{"compound": "PdF₄", "system": "two-dimensional crystal", "method": "DFT (PBEsol)", "work function φ [eV]": 9.13}
{"compound": "(100) PtPd₃Ni₄ surface", "space_group": "I4/mmm", "system": "3.8 Å slab", "method": "DFT (PBEsol)", "work function φ [eV]": 5.21}
{"compound": "(0001) Mg₃Zr₄ surface", "space_group": "P6₃/m", "system": "12.4 Å slab", "method": "DFT (r2SCAN)", "work function φ [eV]": 4.04}
{"compound": "(10-10) Zr₃RhCo₂Ga₃ surface", "space_group": "P-62m", "system": "12.0 Å slab", "method": "DFT (r2SCAN)", "work function φ [eV]": 4.04}
{"compound": "Nb₃S₄", "space_group": "P-3m1", "system": "two-dimensional crystal, 2-layer-thick film", "method": "DFT (LDA)", "work function φ [eV]": 5.89}
{"compound": "karelianite (V₂O₃)", "system": "(11-20) slab, 9.5 Å slab", "experimental value": "V2O3 (R-3c): work function = 4.9 eV (average for clean surface)", "method": "DFT (PBEsol)", "remark": "doubtful", "work function φ [eV]": 4.15}
{"compound": "(11-20) AuIn₂Sn₂Sb surface", "space_group": "R-3m", "system": "5.4 Å slab", "method": "DFT (r2SCAN)", "work function φ [eV]": 4.00}
{"compound": "(110) Y₃Co₂Zn surface", "space_group": "P4/mmm", "system": "9.4 Å slab", "method": "DFT (PBEsol)", "work function φ [eV]": 3.38}